Computed values

| compound | system | theory | remark | core-level C 1s binding-energy shift (relative to C bonded to 3 H and Ga in gaseous GaMe) [eV] | initial-state part of the C 1s shift (relative to C bonded to 3 H and Ga in gaseous GaMe) [eV] | final-state (screening) part of the C 1s shift (relative to C bonded to 3 H and Ga in gaseous GaMe) [eV] |
|---|---|---|---|---|---|---|
| α-cristobalite SiO<sub>2</sub>(101) slab with single (Q3) silanols at a coverage of 4.9 nm⁻² | C atom (in a molecule with no bond to the surface; bonded to 3 H and Ga) of intact adsorbed GaMe, coverage 0.61 per nm² | r²SCAN ΔSCF on r²SCAN+rVV10 geometries | not checked against measurements; at best metastable, as a reacted form is lower | -0.69 | 0.11 | -0.80 |